Computed values

Q: What does r2SCAN give for Zr3Zn4Al5 [Pmmm]?
A: The magnetic moment per atom is 0.0 μB per atom.

Task: estimate the r2SCAN+U result for Ti3WO8 [P2/m].
Answer: E_form -3.0 eV atom⁻¹

Task: estimate the r2SCAN result for ScBeSi [P-6m2] (spin-orbit: if heavy).
Answer: r2SCAN square-wire resistivity ρ (w = 8 nm, T = 300 K, any SOC correction included) 24.2 μΩ·cm

Task: estimate the r2SCAN+rVV10 result for ordered TlSe0.5S0.5 [Fmmm].
Answer: G 15 GPa and Young's modulus 39 GPa

Q: What does r2SCAN+rVV10 give for CaAg2 [Imma]?
A: The magnetic moment per atom is 0.0 μB per atom.

Q: What does Boltzmann equation in PET-MAD, on a structure that the potential relaxed and DFT didn't give for LaAsO4 [I41/amd] (temperature: 300)?
A: The ratio of coherences' conductivity κ_C to total lattice thermal conductivity at room temperature (Boltzmann equation, machine-learned force field) is 3.66 %, the Γ_4ph/Γ_total of heat-carrying modes (300 K, BTE, ML potential) is 6.4 %, the phonon mean free path at 50% cumulative lattice thermal conductivity at room temperature (BTE, machine-learning potential) is 31.0 nm, the MLIP lattice thermal conductivity in the a direction at room temperature from the phonon BTE is 7.24 W/m·K, the κ_L along b at room temperature (BTE, MLIP) is 7.24 W/m·K and the c-axis κ_lat at room temperature from Boltzmann transport with a machine-learned force field is 12.26 W/m·K.

Q: What does r2SCAN give for SrThP2 [I41/amd]?
A: The high-frequency dielectric constant ε_∞ is 11.33.

Q: What does r2SCAN give for Nb3Ge2 [P4/mbm]?
A: The magnetic moment per atom is 0.0 μB per atom.